{"formula": "α-cristobalite SiO2(101) surface with 4.9 single silanol groups per nm²", "case": "surface O atom (bonded to Si, and to Cu of the adsorbate; 0.2 Å below the adsorbate-free surface's top heavy atom) beside the adsorbed product of the step O-H* + Cu(acac)2 → O-Cu(acac)* + Hacac, 0.61 nm⁻² coverage", "xc": "r2SCAN+rVV10", "remark": "the product may have lower forms", "bond length O-Si [Å]": 1.59, "bond length O-Cu (to the adsorbate) [Å]": 1.79}